First-principles data

* PdCuZn₆ in R3̄m: r²SCAN density of states at the Fermi level 0.22 per eV per atom
* YbAg₃Al₂ in Cmmm: r²SCAN density of states at the Fermi level 0.57 per eV per atom
* Ca₂PtCu in Amm2: r²SCAN density of states at the Fermi level 0.33 per eV per atom
* V₄Mo₂Ge₃C₃ in C2/c: r²SCAN density of states at the Fermi level 0.66 per eV per atom